With r2SCAN+rVV10, we obtain for tetragonal (P42/nmc) ZrO2 with Al on 6.25% of the cation sites, compensating vacancies on 1.56% of the O sites and uncompensated vacancies on 1.56% of the O sites (stress-free, one quasi-random Zr30Al2O62 cell) (remark: this method missed its lab check) an energy relative to the polar orthorhombic Pca2_1 phase of 8.5 meV per formula unit.
With r²SCAN, we obtain for monoclinic (P21/c) Hf0.5Zr0.5O2 with Y on 12.5% and Ti on 6.25% of cation sites and compensating vacancies on 3.12% of O sites (zero external stress, random alloy modelled by one Hf13Zr13Y4Ti2O62 SQS) (remark: not checked against measurements) an energy relative to the polar orthorhombic Pca2_1 phase of -32.3 meV per formula unit.
Calculations on tetragonal ZrO2 (P42/nmc) containing 12.5 at.% Ce (cation basis) aggregated on adjacent cation sites (Zr28Ce4O64 supercell, zero stress) with DFT-LDA (remark: the same calculation in r2SCAN+rVV10 missed its lab check) yield an energy relative to the polar orthorhombic Pca2_1 phase of -14.1 meV per formula unit.
With GGA-PBEsol, we obtain for antipolar Pbca-HfO2 with 75% of the host cations replaced by zirconium (zero external stress, random alloy modelled by one Zr24Hf8O64 SQS) (remark: not checked against measurements) an energy relative to the polar orthorhombic Pca2_1 phase of -12.6 meV per formula unit.
Calculations on tetragonal (P42/nmc) HfO2 co-doped with Al on 12.5% and Ce on 6.25% of the cation sites, with compensating vacancies on 3.12% of the O sites (zero external stress, random alloy modelled by one Hf26Al4Ce2O62 SQS) with r²SCAN (remark: the same calculation in r2SCAN+rVV10 missed its lab check; the tetragonal cell is distorted, and is tetragonal only on average) yield an energy relative to the polar orthorhombic Pca2_1 phase of -45.8 meV per formula unit.
Calculations on the tetragonal P42/nmc phase of Hf0.75Zr0.25O2 with 3.12% of the O sublattice left vacant without charge compensation (zero external stress, random alloy modelled by one Hf24Zr8O62 SQS) with HSE06 on r2SCAN+rVV10 geometries (remark: the same calculation in r2SCAN+rVV10 missed its lab check) yield an energy relative to the polar orthorhombic Pca2_1 phase of 56.9 meV per formula unit.
Calculations on Ge-doped t-Hf0.5Zr0.5O2 (P42/nmc) with 6.25% cation substitution and 3.12% of O sites vacant, the vacancies left uncompensated (zero external stress, random alloy modelled by one Hf15Zr15Ge2O62 SQS) with r2SCAN+rVV10 (remark: this method missed its lab check) yield an energy relative to the polar orthorhombic Pca2_1 phase of 6.4 meV per formula unit.
With r2SCAN+rVV10, we obtain for Lu/Ta co-doped orthorhombic Pbcn HfO2 with 6.25% Lu and 6.25% Ta on the cation sites (zero external stress, random alloy modelled by one Hf28Lu2Ta2O64 SQS) (remark: not checked against measurements) an energy relative to the polar orthorhombic Pca2_1 phase of 60.6 meV per formula unit.